Relaxed structures from a DFT study of Hf on Mo's site near the interface of amorphous HfO2 on monolayer MoS2

They can include metastable forms and reference structures, such as a clean host or a free molecule. Learned potentials proposed many of the starting structures, and made any amorphous part.

A periodic cell (H16Hf93Mo31O192S64, charge -1, net moment 1 μB), relaxed in HSE06+D3(BJ):
396
Lattice="12.6898 10.9897 0 -12.6898 10.9897 0 0 0 19.6023" pbc="T T T"
S -0.326 4.104 1.539
S -3.476 4.154 1.544
S 1.263 6.783 1.492
S -5.096 6.921 1.519
S -1.908 6.901 1.514
S 7.596 6.92 1.522
S -9.841 9.664 1.534
S -3.558 9.71 1.536
S -0.427 9.749 1.471
S 2.963 9.748 1.501
S 6.059 9.696 1.549
S 9.213 9.687 1.538
S -8.279 12.394 1.547
S -5.122 12.424 1.534
S 7.622 12.423 1.528
S 4.464 12.456 1.542
S -6.693 15.149 1.542
S -0.326 15.147 1.549
S -3.505 15.158 1.55
S 6.027 15.165 1.535
S -1.907 17.887 1.516
S 1.265 17.892 1.529
S -0.304 20.652 1.511
S 1.26 1.391 1.55
S 2.845 4.106 1.561
S 4.409 6.931 1.563
S -6.707 9.675 1.552
S 1.258 12.412 1.56
S 10.795 12.401 1.562
S -1.952 12.464 1.566
S 2.841 15.152 1.565
S 4.411 17.915 1.556
Hf 1.264 8.738 3.032
Mo -1.962 8.76 3.023
Mo -1.887 19.725 3.039
Mo -0.318 0.474 3.087
Mo -1.906 3.234 3.096
Mo 1.256 3.208 3.1
Mo -0.34 5.936 3.056
Mo 2.859 5.933 3.077
Mo -6.67 6.007 3.066
Mo -3.503 6.004 3.051
Mo 6.01 6.005 3.066
Mo -8.271 8.749 3.087
Mo -5.127 8.75 3.059
Mo 4.492 8.778 3.078
Mo 7.622 8.752 3.059
Mo -9.855 11.477 3.094
Mo -6.695 11.494 3.087
Mo -3.547 11.525 3.08
Mo -0.38 11.535 3.077
Mo 2.895 11.549 3.083
Mo 6.047 11.522 3.08
Mo 9.195 11.5 3.078
Mo -8.26 14.213 3.091
Mo 1.256 14.238 3.1
Mo -5.106 14.252 3.074
Mo -1.929 14.276 3.105
Mo 4.454 14.266 3.087
Mo 7.616 14.252 3.067
Mo -3.512 16.998 3.059
Mo -0.322 16.986 3.067
Mo 2.843 16.986 3.084
Mo 1.265 19.723 3.058
S 1.245 1.379 4.631
S -0.33 4.147 4.622
S 2.859 4.127 4.633
S -3.498 4.186 4.61
S 1.26 6.808 4.616
S -5.085 6.923 4.593
S -1.918 6.924 4.559
S 4.43 6.922 4.596
S 7.599 6.927 4.595
S -9.859 9.641 4.622
S -3.539 9.648 4.556
S 9.216 9.634 4.564
S -6.687 9.659 4.627
S -0.422 9.693 4.574
S 2.936 9.722 4.62
S 6.069 9.681 4.62
S -8.269 12.392 4.635
S -5.124 12.43 4.624
S -1.968 12.435 4.629
S 1.246 12.39 4.604
S 4.47 12.449 4.625
S 7.617 12.432 4.618
S 10.77 12.386 4.628
S -6.68 15.171 4.61
S -3.529 15.189 4.62
S -0.324 15.181 4.627
S 2.859 15.162 4.63
S 6.042 15.181 4.609
S -1.922 17.905 4.581
S 1.263 17.901 4.61
S 4.438 17.901 4.614
S -0.311 20.609 4.586
H -3.669 10.137 6.656
H 9.024 10.126 6.669
H -1.363 7.448 6.865
H -1.388 18.433 6.904
H -3.681 3.407 7.131
H -3.69 14.405 7.133
O -10.211 13.028 7.224
O 2.485 13.029 7.223
O -0.637 2.578 7.346
O -0.534 7.529 7.347
O -0.784 10.692 7.283
O 11.891 10.674 7.264
O -3.532 10.788 7.35
O -0.635 13.58 7.345
O -0.54 18.516 7.349
O 9.147 10.787 7.354
H -6.395 16.43 7.437
H 6.297 16.427 7.445
Hf -1.97 12.2 7.53
Hf 10.716 12.192 7.534
O 1.592 4.769 7.621
O -5.97 6.301 7.563
O 6.725 6.299 7.559
O 1.592 15.764 7.618
O 3.629 17.619 7.65
O 3.635 6.623 7.653
O -8.394 9.809 7.823
O 4.301 9.806 7.829
O -7.367 14.879 7.804
O 5.324 14.88 7.805
O -3.751 13.818 7.9
O 8.946 13.811 7.899
O -10.795 9.79 7.958
O 1.899 9.787 7.961
Hf 1.034 2.864 8.335
Hf 3.589 4.736 8.287
O -1.685 5.017 8.334
Hf -9.605 11.516 8.314
Hf 3.086 11.511 8.31
O -7.527 12.089 8.256
O 5.166 12.087 8.257
Hf 1.04 13.854 8.33
Hf 3.591 15.729 8.286
O -1.688 16.011 8.337
Hf -0.037 9.298 8.393
Hf -0.041 20.288 8.396
O -5.135 8.995 8.482
O 7.557 8.99 8.488
Hf 0.093 5.834 8.555
Hf -9.45 8.239 8.628
Hf 3.242 8.236 8.626
Hf 0.093 16.821 8.56
Hf -6.106 13.59 8.657
Hf 6.583 13.587 8.659
Hf -6.721 10.23 8.841
Hf 5.972 10.227 8.844
O 1.284 7.526 9.059
O 1.28 18.52 9.057
O -5.2 11.669 9.245
O 1.051 1.125 9.3
Hf -5.489 7.067 9.259
Hf 7.198 7.06 9.26
O 7.493 11.669 9.25
O 1.057 12.118 9.299
O -3.592 6.433 9.434
O -1.985 8.851 9.404
Hf -3.587 10.067 9.394
Hf 9.1 10.064 9.402
O -2.242 11.721 9.43
O 10.455 11.713 9.434
O -3.592 17.424 9.438
O -1.986 19.838 9.405
O 2.957 3.214 9.589
Hf -3.075 4.411 9.599
O -7.398 8.095 9.569
O 5.295 8.09 9.57
O 2.958 14.211 9.587
O -5.204 15.372 9.567
Hf -3.078 15.401 9.602
O 7.49 15.365 9.567
O 0.547 4.264 9.878
O 0.547 15.253 9.877
O 3.715 5.537 10.179
O 3.715 16.531 10.177
O 0.439 9.718 10.349
O -9.525 11.167 10.319
O 3.169 11.168 10.318
O -0.487 6.553 10.443
O -0.485 17.543 10.447
O 0.435 20.708 10.35
O -6.736 13.529 10.524
O 5.954 13.529 10.527
O -1.587 3.197 10.585
O -1.587 14.189 10.585
O 3.056 8.292 10.746
O 3.054 19.281 10.747
O -4.237 8.543 10.848
O -6.903 10.575 10.775
O 5.791 10.571 10.777
Hf -2.468 7.356 10.929
O 8.454 8.543 10.854
Hf -2.469 18.344 10.933
O -4.137 13.63 11.028
O 8.553 13.629 11.034
O -6.2 6.219 11.073
O 6.489 6.218 11.078
Hf 0.876 7.955 11.169
Hf -11.518 11.516 11.187
Hf 1.175 11.515 11.185
Hf 0.875 18.947 11.171
Hf 4.617 6.984 11.287
O -3.812 10.93 11.308
O 8.877 10.931 11.312
Hf -2.381 12.558 11.316
Hf 10.307 12.558 11.319
Hf 4.619 17.974 11.286
O -2.422 5.349 11.368
Hf -5.583 12.053 11.424
Hf 7.105 12.053 11.429
O -2.421 16.339 11.371
Hf 2.968 3.987 11.462
Hf 2.97 14.978 11.462
Hf -0.483 4.676 11.625
Hf -5.834 15.146 11.559
Hf 6.858 15.146 11.559
Hf -0.483 15.666 11.626
Hf -8.649 10.2 11.857
Hf 4.043 10.201 11.857
O 1.52 5.401 11.965
O 1.522 16.389 11.965
O 1.808 2.296 12.098
O -1.042 8.264 12.118
O 1.811 13.286 12.097
O -1.042 19.255 12.121
O -0.638 0.769 12.191
O -0.636 11.761 12.187
O -7.785 15.219 12.298
O 4.907 15.224 12.297
O -7.469 8.604 12.486
O 5.219 8.602 12.488
O -10.615 10.237 12.479
O 2.079 10.241 12.48
Hf -4.407 9.304 12.759
Hf 8.281 9.303 12.764
O -4.484 4.685 13.039
O -3.395 7.405 12.988
O 1.532 7.88 13.02
O -8.132 11.621 13.044
O 4.565 11.622 13.044
O -5.812 13.417 13.044
O 6.878 13.42 13.047
O -4.483 15.671 13.037
O -3.395 18.392 12.99
O 1.53 18.867 13.021
O 3.777 6.535 13.128
O 3.779 17.528 13.13
O -5.546 10.875 13.171
O 7.147 10.877 13.178
O -2.864 12.687 13.297
O 9.827 12.687 13.301
O -0.361 3.589 13.36
O -0.358 14.578 13.36
O -2.716 9.838 13.517
O 9.974 9.836 13.52
O 2.804 4.023 13.685
O -0.474 6.161 13.655
O 2.807 15.014 13.685
O -0.475 17.149 13.652
Hf 1.804 6.073 13.979
Hf -1.613 7.954 14.049
Hf 1.805 17.061 13.979
Hf 1.338 2.6 14.135
Hf -1.485 11.353 14.127
Hf 11.203 11.351 14.129
Hf 1.341 13.59 14.135
Hf -1.615 18.94 14.052
O -6.642 5.965 14.193
O 6.046 5.961 14.19
Hf -7.651 7.747 14.327
Hf 5.038 7.743 14.329
Hf -4.128 14.014 14.281
Hf 8.562 14.017 14.284
Hf 4.662 4.478 14.444
Hf -4.608 6.298 14.401
O -5.486 8.323 14.385
O 7.202 8.32 14.386
Hf 1.624 9.45 14.376
Hf -6.767 11.891 14.439
Hf 5.924 11.89 14.446
Hf 4.664 15.47 14.445
Hf -4.61 17.284 14.399
Hf 1.62 20.438 14.374
O -0.41 9.598 14.518
O -0.413 20.583 14.526
O -10.972 11.524 14.659
O 1.722 11.527 14.66
O -9.115 9.1 14.829
O 3.578 9.1 14.832
O -2.659 6.193 15.133
O -7.876 13.498 15.135
O 4.815 13.501 15.137
O -2.662 17.178 15.132
Hf -1.094 4.791 15.172
Hf -1.095 15.779 15.168
O -0.224 1.76 15.336
O 0.963 4.558 15.314
O -0.222 12.754 15.332
O 0.962 15.552 15.314
O -2.475 3.284 15.449
O 1.364 7.538 15.364
O -2.475 14.272 15.446
O 1.368 18.526 15.365
O -4.845 4.548 15.513
O 3.464 5.847 15.462
O -5.138 12.784 15.534
O 7.551 12.789 15.538
O -4.847 15.532 15.51
O 3.461 16.834 15.464
O -6.962 10.309 15.652
O 5.73 10.312 15.662
O -2.474 11.528 15.802
O 10.213 11.528 15.803
O -2.694 8.714 15.872
O 9.983 8.713 15.874
O 2.282 2.586 16.097
O 2.284 13.581 16.098
O -0.667 6.516 16.446
O -7.433 7.815 16.355
O 5.264 7.815 16.355
O -0.674 17.517 16.435
O 7.873 6.949 16.476
O -4.817 6.959 16.479
Hf -5.611 8.914 16.575
Hf 7.085 8.909 16.583
O -11.024 9.673 16.631
O 1.671 9.676 16.63
O -7.379 15.511 16.584
O 5.312 15.515 16.587
Hf -11.387 11.707 16.703
Hf 1.308 11.709 16.704
Hf -8.782 9.509 16.838
Hf 3.914 9.511 16.842
Hf -1.436 2.085 17.026
Hf -1.435 13.076 17.023
O -0.824 4.069 17.148
Hf -2.471 7.125 17.115
Hf -8.435 13.439 17.091
Hf 4.255 13.445 17.093
O -0.827 15.065 17.145
Hf -2.481 18.111 17.112
Hf 0.862 7.722 17.243
O -4.584 10.52 17.154
O 8.103 10.527 17.156
Hf 0.852 18.712 17.24
Hf 1.251 3.977 17.283
Hf -5.46 5.083 17.329
Hf -2.389 10.189 17.346
Hf 10.288 10.19 17.344
O -9.331 11.518 17.287
O 3.363 11.523 17.285
Hf 1.249 14.971 17.282
Hf -5.463 16.067 17.327
Hf 3.825 5.985 17.441
O -0.587 11.121 17.394
O 12.097 11.116 17.4
Hf 3.825 16.978 17.441
Hf -4.917 12.541 17.502
Hf 7.77 12.547 17.507
O 1.672 5.912 17.827
O 3.082 7.912 17.784
O 1.66 16.908 17.84
O 3.079 18.904 17.791
O -1.02 8.469 17.913
O -6.865 12.555 17.906
O 5.824 12.566 17.91
O -1.038 19.453 17.924
O 0.575 2.205 17.997
O 3.276 3.989 18.03
O 0.573 13.201 17.995
O 3.273 14.987 18.031
O 5.668 9.449 18.132
O -7.028 9.466 18.126
O -4.846 14.425 18.125
O 7.843 14.431 18.128
O -3.495 5.665 18.211
O -2.919 12.264 18.173
O 9.769 12.266 18.177
O -3.498 16.652 18.216
O -3.638 8.53 18.271
O 9.019 8.525 18.258
O -7.004 6.081 18.512
O 5.685 6.07 18.512
H -6.849 10.339 18.495
H 5.85 10.308 18.53
H -3.128 4.894 18.65
H -3.131 15.879 18.649
H -6.841 6.811 19.113
H 5.837 6.782 19.138
H -3.723 8.415 19.218
H 8.908 8.404 19.202

A periodic cell (H16Hf93Mo31O192S64, charge -2), relaxed in HSE06+D3(BJ):
396
Lattice="12.6898 10.9897 0 -12.6898 10.9897 0 0 0 19.6023" pbc="T T T"
S -0.421 9.77 1.446
S 1.253 1.423 1.546
S -0.331 4.141 1.531
S 2.834 4.145 1.55
S -3.479 4.178 1.542
S 1.254 6.83 1.463
S -5.101 6.947 1.514
S -1.917 6.927 1.505
S 7.591 6.947 1.515
S 4.405 6.96 1.55
S -9.847 9.693 1.528
S -6.708 9.705 1.547
S -3.552 9.735 1.526
S 6.041 9.724 1.54
S 9.204 9.716 1.53
S 2.943 9.769 1.468
S -8.286 12.425 1.541
S -5.122 12.448 1.53
S 7.613 12.447 1.524
S 4.445 12.473 1.534
S -6.698 15.173 1.536
S -3.508 15.18 1.549
S -0.335 15.172 1.548
S 6.021 15.185 1.532
S -1.915 17.913 1.512
S 1.258 17.918 1.524
S -0.311 20.681 1.507
S 1.249 12.446 1.553
S 10.79 12.432 1.562
S -1.944 12.48 1.565
S 2.836 15.177 1.561
S 4.407 17.941 1.551
Mo -3.51 6.028 3.046
Mo -0.346 5.974 3.044
Mo -1.962 8.779 3.012
Hf 1.26 8.777 3.014
Mo 7.61 8.781 3.049
Mo -1.896 19.753 3.033
Mo -0.323 0.503 3.083
Mo 1.25 3.244 3.092
Mo -1.907 3.265 3.095
Mo -6.675 6.032 3.06
Mo 2.853 5.975 3.062
Mo 6.005 6.031 3.055
Mo -8.275 8.777 3.08
Mo -5.127 8.778 3.051
Mo 4.478 8.798 3.064
Mo -9.86 11.507 3.088
Mo -6.7 11.523 3.081
Mo -3.545 11.547 3.075
Mo 6.033 11.545 3.074
Mo 9.188 11.528 3.073
Mo -0.367 11.558 3.075
Mo 2.87 11.573 3.072
Mo -8.271 14.245 3.083
Mo -5.111 14.277 3.069
Mo -1.935 14.295 3.104
Mo 1.25 14.269 3.095
Mo 4.447 14.285 3.081
Mo 7.611 14.276 3.063
Mo -3.518 17.023 3.055
Mo -0.329 17.013 3.064
Mo 2.839 17.013 3.078
Mo 1.26 19.75 3.052
S -1.921 6.952 4.55
S -3.531 9.668 4.549
S 1.241 1.414 4.623
S -3.503 4.212 4.607
S -0.33 4.19 4.617
S 2.85 4.172 4.624
S 1.254 6.858 4.613
S -5.09 6.951 4.585
S 4.423 6.951 4.583
S 7.589 6.956 4.586
S -9.863 9.67 4.615
S -6.688 9.687 4.619
S -0.41 9.702 4.582
S 2.912 9.737 4.625
S 6.048 9.704 4.611
S 9.204 9.661 4.556
S -8.276 12.424 4.627
S -1.962 12.447 4.63
S 1.244 12.42 4.599
S 10.764 12.415 4.626
S -5.126 12.454 4.618
S 4.45 12.462 4.618
S 7.605 12.455 4.612
S -6.689 15.199 4.601
S -3.536 15.212 4.617
S -0.331 15.207 4.623
S 2.856 15.187 4.624
S 6.035 15.203 4.604
S -1.93 17.933 4.576
S 1.258 17.927 4.603
S 4.433 17.929 4.606
S -0.317 20.636 4.579
H -3.671 10.142 6.642
H 9.013 10.129 6.662
H -1.314 7.45 6.807
H -1.355 18.434 6.863
H -3.69 3.404 7.127
H -3.708 14.406 7.127
O -10.208 13.029 7.233
O 2.494 13.035 7.237
O -0.77 10.706 7.308
O 11.896 10.676 7.272
O -3.525 10.778 7.349
O -0.528 18.516 7.348
O -0.638 2.578 7.358
O -0.524 7.527 7.351
O 9.15 10.778 7.356
O -0.638 13.588 7.36
H -6.394 16.431 7.424
H 6.299 16.425 7.441
Hf -1.97 12.203 7.512
Hf 10.715 12.191 7.524
O 1.594 4.765 7.629
O -5.97 6.298 7.57
O 6.73 6.296 7.561
O 1.594 15.763 7.625
O 3.644 6.616 7.66
O 3.633 17.615 7.656
O -8.392 9.806 7.827
O 4.304 9.801 7.838
O -7.364 14.874 7.806
O 5.326 14.876 7.811
O -3.763 13.825 7.9
O 8.942 13.812 7.898
O -10.793 9.787 7.963
O 1.904 9.782 7.972
Hf 1.036 2.862 8.339
Hf 3.591 4.73 8.284
O -1.682 5.012 8.339
Hf -9.602 11.514 8.316
Hf 3.089 11.507 8.309
O -7.525 12.086 8.259
O 5.169 12.083 8.263
Hf 1.042 13.852 8.335
Hf 3.593 15.724 8.286
O -1.687 16.012 8.342
Hf -0.032 9.295 8.393
Hf -0.039 20.287 8.396
O -5.134 8.992 8.484
O 7.56 8.985 8.492
Hf 0.095 5.833 8.552
Hf -9.448 8.236 8.631
Hf 3.246 8.23 8.628
Hf 0.094 16.82 8.56
Hf -6.101 13.589 8.655
Hf 6.586 13.583 8.659
Hf -6.718 10.228 8.841
Hf 5.976 10.223 8.845
O 1.29 7.517 9.067
O 1.283 18.516 9.063
O -5.198 11.666 9.244
O 1.055 1.122 9.304
Hf -5.486 7.066 9.261
Hf 7.2 7.053 9.261
O 7.496 11.665 9.253
O 1.064 12.117 9.305
O -3.59 6.43 9.435
O -1.981 8.852 9.41
Hf -3.583 10.068 9.388
Hf 9.103 10.062 9.4
O -2.255 11.732 9.421
O 10.451 11.716 9.429
O -3.59 17.422 9.441
O -1.982 19.837 9.409
O 2.961 3.211 9.595
Hf -3.073 4.408 9.599
O -7.395 8.092 9.573
O 5.299 8.084 9.573
O 2.962 14.212 9.595
O -5.204 15.375 9.572
Hf -3.077 15.399 9.602
O 7.492 15.362 9.571
O 0.551 4.261 9.885
O 0.55 15.253 9.882
O 3.716 5.535 10.181
O 3.718 16.53 10.179
O -9.522 11.165 10.322
O 3.174 11.167 10.32
O -0.487 6.55 10.442
O 0.445 9.713 10.353
O -0.484 17.542 10.449
O 0.439 20.706 10.353
O -6.731 13.526 10.524
O 5.958 13.524 10.529
O -1.586 3.195 10.588
O -1.585 14.19 10.588
O 3.06 8.291 10.748
O -4.235 8.54 10.848
O -6.9 10.573 10.776
O 5.796 10.565 10.78
O 3.058 19.28 10.75
Hf -2.466 7.355 10.929
O 8.458 8.541 10.857
Hf -2.467 18.343 10.935
O -4.134 13.629 11.026
O 8.555 13.624 11.037
O -6.196 6.217 11.076
O 6.491 6.216 11.083
Hf 0.879 7.949 11.171
Hf -11.514 11.513 11.19
Hf 1.18 11.511 11.187
Hf 0.877 18.945 11.172
Hf 4.62 6.981 11.288
O -3.81 10.927 11.306
O 8.88 10.927 11.313
Hf -2.378 12.555 11.309
Hf 10.309 12.554 11.317
Hf 4.623 17.97 11.288
O -2.421 5.348 11.37
Hf 7.108 12.049 11.431
Hf -5.579 12.051 11.422
O -2.42 16.338 11.373
Hf 2.966 3.99 11.463
Hf 2.973 14.979 11.465
Hf -0.483 4.675 11.626
Hf -5.834 15.143 11.56
Hf 6.862 15.142 11.561
Hf -0.481 15.666 11.627
Hf -8.645 10.196 11.858
Hf 4.047 10.197 11.858
O 1.518 5.405 11.968
O 1.524 16.39 11.968
O 1.809 2.294 12.101
O -1.038 8.258 12.12
O 1.815 13.284 12.101
O -1.039 19.252 12.124
O -0.636 0.765 12.19
O -0.635 11.758 12.182
O -7.786 15.213 12.298
O 4.91 15.221 12.299
O -7.464 8.601 12.487
O 5.221 8.598 12.491
O -10.611 10.234 12.481
O 2.085 10.24 12.485
Hf -4.405 9.301 12.758
Hf 8.282 9.299 12.766
O -4.48 4.68 13.04
O -3.393 7.402 12.989
O 1.536 7.879 13.023
O -8.13 11.614 13.048
O 4.571 11.616 13.047
O -5.81 13.413 13.044
O 6.881 13.417 13.05
O -4.48 15.667 13.036
O -3.393 18.389 12.992
O 1.533 18.865 13.023
O 3.777 6.53 13.126
O 3.781 17.526 13.13
O -5.543 10.873 13.171
O 7.152 10.874 13.183
O -2.862 12.684 13.293
O 9.83 12.684 13.301
O -0.358 3.589 13.362
O -0.355 14.578 13.361
O -2.714 9.835 13.514
O 9.976 9.832 13.521
O 2.803 4.023 13.686
O -0.471 6.161 13.662
O 2.81 15.014 13.688
O -0.473 17.148 13.653
Hf 1.804 6.073 13.983
Hf 1.808 17.06 13.981
Hf 1.338 2.599 14.137
Hf -1.613 7.953 14.051
Hf 11.205 11.348 14.13
Hf -1.484 11.353 14.125
Hf 1.344 13.588 14.137
Hf -1.613 18.937 14.055
O -6.639 5.962 14.191
O 6.049 5.956 14.185
Hf -7.646 7.744 14.329
Hf 5.037 7.737 14.331
Hf -4.127 14.01 14.281
Hf 8.564 14.012 14.286
Hf 4.662 4.476 14.444
Hf -4.605 6.295 14.402
O -5.483 8.319 14.385
O 7.204 8.314 14.386
Hf 1.626 9.448 14.381
Hf -6.764 11.885 14.441
Hf 4.667 15.468 14.448
Hf -4.609 17.279 14.398
Hf 1.623 20.435 14.377
O -0.408 9.598 14.516
Hf 5.927 11.885 14.451
O -0.411 20.58 14.527
O -10.972 11.521 14.658
O 1.724 11.525 14.662
O -9.113 9.096 14.83
O 3.58 9.096 14.837
O -2.656 6.191 15.135
O -7.876 13.494 15.131
O 4.817 13.498 15.136
O -2.66 17.174 15.132
Hf -1.092 4.79 15.178
Hf -1.092 15.777 15.167
O -0.224 1.757 15.334
O 0.965 4.556 15.317
O -0.221 12.753 15.328
O 0.965 15.552 15.315
O -2.472 3.281 15.449
O 1.358 7.538 15.368
O -2.472 14.27 15.442
O 1.369 18.524 15.367
O -4.844 4.544 15.511
O 3.469 5.852 15.459
O -5.136 12.781 15.536
O 7.555 12.784 15.542
O -4.846 15.528 15.509
O 3.465 16.835 15.465
O -6.959 10.304 15.653
O 5.732 10.309 15.669
O -2.472 11.524 15.798
O 10.215 11.522 15.802
O -2.696 8.71 15.87
O 9.983 8.709 15.874
O 2.282 2.582 16.096
O 2.283 13.58 16.097
O -7.428 7.811 16.355
O 5.267 7.809 16.352
O -0.672 17.518 16.433
O -0.667 6.508 16.458
O 7.876 6.942 16.473
O -4.814 6.952 16.477
Hf -5.604 8.907 16.582
Hf 7.089 8.9 16.589
O -11.022 9.67 16.631
O 1.673 9.675 16.632
O -7.377 15.508 16.576
O 5.314 15.514 16.583
Hf -11.386 11.703 16.703
Hf 1.31 11.708 16.705
Hf -8.776 9.507 16.839
Hf 3.92 9.51 16.847
Hf -1.435 2.08 17.028
Hf -1.433 13.074 17.022
O -0.822 4.062 17.149
Hf -2.47 7.125 17.119
O -4.582 10.519 17.148
Hf -8.433 13.437 17.089
Hf 4.255 13.444 17.094
O -0.827 15.064 17.142
Hf -2.48 18.107 17.114
O 8.105 10.522 17.154
Hf 0.854 18.711 17.242
Hf 1.253 3.973 17.287
Hf -5.455 5.078 17.331
Hf 0.864 7.721 17.251
Hf -2.388 10.188 17.347
Hf 10.288 10.187 17.348
O -9.328 11.515 17.283
O 3.366 11.522 17.28
Hf 1.25 14.971 17.284
Hf -5.461 16.063 17.328
Hf 3.827 5.983 17.442
O -0.585 11.12 17.387
O 12.098 11.111 17.396
Hf 3.829 16.977 17.443
Hf -4.917 12.537 17.506
Hf 7.768 12.539 17.514
O 1.677 5.908 17.818
O 3.082 7.908 17.777
O 1.661 16.908 17.839
O 3.081 18.902 17.788
O -1.024 8.472 17.905
O -6.865 12.555 17.902
O 5.824 12.574 17.906
O -1.038 19.451 17.924
O 0.575 2.198 17.995
O 3.278 3.985 18.023
O 0.571 13.2 17.989
O 3.273 14.989 18.026
O 5.674 9.415 18.134
O -7.024 9.454 18.126
O -4.843 14.421 18.12
O 7.854 14.426 18.122
O -3.496 5.663 18.209
O -2.917 12.261 18.165
O 9.772 12.256 18.175
O -3.498 16.648 18.213
O -3.648 8.529 18.263
O 9.015 8.52 18.255
O -7.001 6.07 18.509
O 5.686 6.057 18.506
H -6.843 10.314 18.523
H 5.861 10.231 18.607
H -3.131 4.91 18.679
H -3.134 15.885 18.668
H 5.823 6.722 19.186
H -6.841 6.759 19.157
H -3.738 8.433 19.213
H 8.895 8.401 19.199
